Calculated properties

1. amorphous InGaZnO4 (cooled at 3 K/ps), Ga atom (bonded to 4 O; 2.28 Å from the defect) at interstitial H (charge -1; as a hydroxyl; nearest metals Ga at 2.3 Å, Ga at 2.5 Å, In at 2.7 Å, In at 2.9 Å and Ga at 2.9 Å): r2SCAN (remark: such values missed their lab check; a learned potential made the glass; it may ionize in a larger cell; metals trap two of the electrons, and in HSE06 such forms are almost never as stable as charge +1; includes a lasting rearrangement of the glass) nuclear quadrupole coupling constant C_Q of ⁷¹Ga -21.0 MHz, EFG asymmetry parameter η 0.74